unsupported (111) nanosheet comprising 6 cationic layers of orthorhombic Pca21-HfO2, polar axis c, with 1 × (OH⁻ added on the positive face and H⁺ added on the negative face), doped with 1 Ti for Hf per 45 Å² cell, dopants in the outermost cation layer at the polarization's positive face
functional: r2SCAN+rVV10
remark: not checked against measurements
⟨ECoN⟩ of Ti: 4.5
average length of the bonds formed by titanium: 1.932 Å
mean net atomic charge of Ti from Bader analysis: 2.27 e
average bond vector change in regions remote from the dopants: 0.00 Å